First-principles data

SevenNet-l3i5 (machine-learned potential) predicts that F(O) (site 1 of 4) in monoclinic MgO4Zn3 (Cm) ((11-20)-oriented, in-plane biaxial strain of -2.4%, 1 of 16 sites doped) has a substitution energy of -0.04 eV.